Computed values

Rh4Zn3Al in I4/mmm, No. 139 / LDA / mean atomic volume: 12.8 A^3/atom
chalcopyrite CdSnAs2 in I-42d, No. 122 / GGA-PBEsol / mean atomic volume: 27.9 A^3/atom
Rb2LuScS4 in P-3m1, No. 164 / PET-MAD-S 1.6 (machine-learned potential) / mean atomic volume: 25.2 A^3/atom
GaSb3Se4Te2 in R3m, No. 160, (0001) biaxial strain, ε = +0.8% / BEEF-vdW / mean atomic volume: 30.3 A^3/atom
RbScZnBr6 in P312, No. 149 / TM / mean atomic volume: 33.7 A^3/atom
MgPd5Se in P4/mmm, No. 123 / r²SCAN / mean atomic volume: 16.0 A^3/atom
Na2AuF in R-3m, No. 166 / r²SCAN / mean atomic volume: 16.0 A^3/atom
Pb3MgS3Se in R3m / GGA-PBEsol / mean atomic volume: 24.3 A^3/atom